DFT results

When H2Se adsorbed on bare monoclinic HfO2(-111) (coverage 0.76 per nm², intact) is calculated with HSE06-D3//r2SCAN+rVV10 (remark: not checked against measurements; at best metastable, as a reacted form is lower in r2SCAN+rVV10), the E_ads (negative for stable adsorption) is -0.76 eV. When MoO2Cl2 adsorbed on AlN(0001), with OH on three in four of the top Al atoms and H2O on the rest (coverage 1.00 per nm², intact) is calculated with ωB97M-V//r2SCAN+rVV10 (remark: not checked against measurements; the slab has an unscreened polarization field; the surface is metastable, as it has a lower form), the E_ads (negative for stable adsorption) is -0.78 eV. When SiH₂I₂ on CH₃-covered, Si-terminated TaSi₂(10-12) (CH₃ coverage 7.9 nm⁻²) (slab area 1.53 × 10⁻¹⁴ cm² per cell) is calculated with RPBE//rev-vdW-DF2 (remark: the same calculation in rev-vdW-DF2 missed its lab check on clean surfaces; the surface itself rearranges; an adsorbed state may be short-lived; it may split as it lands; the layer has a lower arrangement that the search missed), the adsorption energy (negative values indicate binding) is 0.29 eV. We ran optB88-vdW//rev-vdW-DF2 on SiH4 adsorbed on Co/Si-terminated CoSi(100) precovered with 0.6 iPr-dad per nm² (1.56 nm² cell, iPr-dad: 1,4-diisopropyl-1,4-diazabutadiene) (remark: the same calculation in rev-vdW-DF2 missed its lab check on clean surfaces; an adsorbed state may be short-lived) and found that its adsorption energy (negative values indicate binding) is -1.16 eV. We ran HSE06-D3//r2SCAN+rVV10 on acetic acid adsorbed on 4H-SiC(000-1), with one H on each top C atom (molecularly adsorbed at 1.02 per nm²) (remark: not checked against measurements) and found that its E_ads (negative for stable adsorption) is -0.32 eV. When TiCpCl3 adsorbed on Al-terminated Al3Ti(110) precovered with 17.1 Al per nm² (slab area 1.4 × 10⁻¹⁴ cm² per cell) is calculated with RPBE//rev-vdW-DF2 (remark: the same calculation in rev-vdW-DF2 missed its lab check on clean surfaces), the adsorption energy (negative values indicate binding) is 0.05 eV and the ΔE_ads relative to the clean surface (positive = weaker adsorption) is 0.15 eV. We ran RPBE//rev-vdW-DF2 on Si2H6 adsorbed on Si-terminated CoSi2(111) precovered with 2.7 Me-amd per nm² (1.49 nm² cell, Me-amd: N,N'-dimethylacetamidinate) (remark: the same calculation in rev-vdW-DF2 missed its lab check on clean surfaces; the layer has a lower arrangement that the search missed) and found that its adsorption energy (negative values indicate binding) is -0.15 eV. When MoF₆ on clean GaAs(110) (molecularly adsorbed at 0.74 per nm²) is calculated with r2SCAN+rVV10 (remark: this method missed its lab check), the E_ads (negative for stable adsorption) is -0.89 eV.